With DFT-LDA, we obtain for ordered ZrS0.5Se0.5Te (P3m1) a DOS within ~0.2 eV of EF of 0.430 states/eV per atom.
Calculations on CaBi (P63/mmc) (+1.6% biaxial strain in the (0001) plane) with GGA-PBEsol yield a DOS within ~0.2 eV of EF of 0.343 states/eV per atom, an average electron speed at the Fermi level of 7.524 10⁵ m/s and a direction-averaged in-plane stress σip (positive for tension) of 1.250 GPa.